| compound | space group | case | method | remark | result | lab value |
|---|---|---|---|---|---|---|
| BaMgZn2 | R3m | - | DFT (r2SCAN) | - | density of states within about 0.2 eV of the Fermi level 0.697 states/eV per atom; mean Fermi velocity 4.120 10⁵ m/s | - |
| As2S3 | Pnma | - | PET-OMat-S+D3(BJ) (machine-learned potential) | - | energy of formation -0.20 eV per atom | As2S3 (α, orpiment, P21/c): formation enthalpy -85.8 kJ/mol (298.15 K) |
| Zn3Mg3Se2Te4 | Cm | - | SevenNet-l3i5 (machine-learned potential) | without LO-TO splitting | top optical phonon 259 cm⁻¹ | - |
| HfS2 | - | 2D sheet | DFT (r2SCAN) | - | calculated band gap 1.70 eV | - |